Within LAK + defect scattering theory, off-center Cl on the Lu site in LuSi [#63] (remark: not checked against measurements; another form may be the real one) is found to have a Δρ0,avg/c in the dilute limit of 70.8 μΩ cm per at.%. Within RPBE + defect scattering theory, interstitial O next to a vacancy of Al in Zr3Al [Pm-3m] (remark: not checked against measurements) is found to have a Δρ0/c in the dilute limit of 13.7 μΩ cm per at.%.